DFT results

- ordered Ga₀.₈₇₅Al₀.₁₂₅As (F4̄3m, #216), oxygen interstitial, atomically ordered alloy: DD-RSH-CAM dNN(O–Al) at q = 0 1.69 Å, dNN(O–Al) at q = -2 1.82 Å